Calculated properties

Task: estimate the MACE-MPA-0+D3(BJ) (machine-learned potential) result for LaNaO6Zr2 in Fm-3m, no. 225.
Answer: cell volume per atom 14.1 A^3/atom

Task: estimate the PBE result for Se4VW in P21/c, no. 14 (spins ferromagnetic) (remark: doubtful).
Answer: cell volume per atom 20.2 A^3/atom

Task: estimate the MACE-MPA-0 (machine-learned potential) result for Co2Fe2NiPt in Amm2, no. 38 (-1% biaxial strain in the (001) plane).
Answer: cell volume per atom 12.2 A^3/atom

Q: What does PBE give for C2GaV in P3m1, no. 156?
A: The cell volume per atom is 12.3 A^3/atom.